Simulation summary

Task: estimate the r2SCAN result for an In atom (neighbours O at 2.07, 2.07, 2.08, 2.17 and 2.38 Å; nearest metal In at 3.20 Å; 3.88 Å from the defect) at interstitial H (charge 0; as H on metal; nearest metals Zn at 1.7 Å, Zn at 2.0 Å, Ga at 2.7 Å, Zn at 2.9 Å and In at 3.2 Å) in amorphous InGaZnO4 (remark: a learned potential made the glass; this form is never the stable one in HSE06).
Answer: net s spin on the atom (in its PAW sphere) -0.001 electrons, net p spin on the atom (in its PAW sphere) -0.001 electrons and net d spin on the atom (in its PAW sphere) 0.000 electrons